crystal & space group & system & theory & remark & lattice thermal conductivity [W/m·K] & isotopically pure lattice thermal conductivity [W/m·K] & lattice thermal conductivity at a grain size of 100 nm [W/m·K] & lattice thermal diffusivity (D_lat) [mm²/s] & volumetric heat capacity at constant volume [MJ/(m³ K)] & heat-capacity-weighted anharmonic phonon linewidth as a percentage of frequency \\
\hline
CoNiSi4 & P4/mmm, No. 123 & for T = 600 K & r²SCAN & metallic, and in good metals electrons carry most of the heat; by r2SCAN, their part is 120 W/(m K) at 300 K; the lattice part leaves out scattering by electrons, so may be too high & 18 & 18 & 14 & 5.7 & 3.13 & 0.97 \\